Simulation summary

r2SCAN gives wurtsalt N2ZnZr an n-type DOS effective mass of 8.9 m_0, an effective conduction band density of states (300 K) of 6.7e+20 cm^-3, an E_CB2 − E_CB1 of 1.56 eV, a hole effective mass of 0.61 m_0, a valence band DOS mass of 1.2 m_0 and a hole effective density of states (Nv) at 300 K of 3.4e+19 cm^-3.